{"formula": "polar orthorhombic (Pca21) HfO₂ with Dy on 6.25% of the cation sites and compensating vacancies on 1.56% of the O sites", "case": "zero stress, one Hf₃₀Dy₂O₆₃ special quasirandom structure (SQS)", "xc": "LDA", "remark": "not checked against measurements", "Hill bulk modulus [GPa]": 229, "Hill shear modulus [GPa]": 110}
{"formula": "polar orthorhombic (Pca21) HfO2 with Gd on 3.12% of the cation sites and F on 1.56% of the anion sites", "case": "stress-free, one quasi-random Hf31GdO63F cell", "xc": "r²SCAN", "remark": "not checked against measurements", "Hill bulk modulus [GPa]": 218, "Hill shear modulus [GPa]": 115}
{"formula": "polar orthorhombic (Pca21) Hf0.5Zr0.5O2 with Mg on 3.12% of the cation sites and compensating vacancies on 1.56% of the O sites", "case": "stress-free, one quasi-random Zr16Hf15MgO63 cell", "xc": "r2SCAN+rVV10", "remark": "not checked against measurements", "Hill bulk modulus [GPa]": 214, "Hill shear modulus [GPa]": 108}
{"formula": "O-deficient orthorhombic Pca2_1 Hf₀.₂₅Zr₀.₇₅O₂ with uncompensated vacancies on 3.12% of the O sites", "case": "zero stress, one Zr₂₄Hf₈O₆₂ special quasirandom structure (SQS)", "xc": "HSE06", "remark": "not checked against measurements", "Hill bulk modulus [GPa]": 205, "Hill shear modulus [GPa]": 109}